First-principles data

crystal  symmetry  case  functional  formation energy from the elements [eV/atom]  experiment
NiMo₂O₇  R3̄, No. 148  -  r2SCAN meta-GGA  -1.91  -
K₄(CO₃)(O₂)  P2₁, No. 4  -  DFT (PBEsol)  -1.50  -
MnCuGa  Cmcm, No. 63  -  r2SCAN meta-GGA  -0.16  -
indium hydroxide (In(OH)₃)  P31m, No. 157  -  r²SCAN+rVV10  -1.34  In(OH)3 (Im-3): formation enthalpy -895 kJ/mol (298 K)
LuY2O4Br  Cmcm  -  HSE06 hybrid DFT  -3.47  -
Cs₃Tl₃Cr₂Te₆  P6̄2m, No. 189  -  r2SCAN meta-GGA  -0.65  -
LiCoNbVO6  P1  -  r²SCAN+U  -2.41  -
LiAg₂VO₄  I4̄, No. 82  -  r²SCAN+rVV10  -1.70  -
RbAu₂Br₇  C2, No. 5  -  r²SCAN+rVV10  -0.55  -
NaCoGeO₄  C2/m, No. 12  non-spin-polarized  r2SCAN meta-GGA  -1.51  -
MnFeTaO6  P-421m  -  r2SCAN meta-GGA  -2.31  -
YbMnS2  R-3m  -  r2SCAN meta-GGA  -1.73  -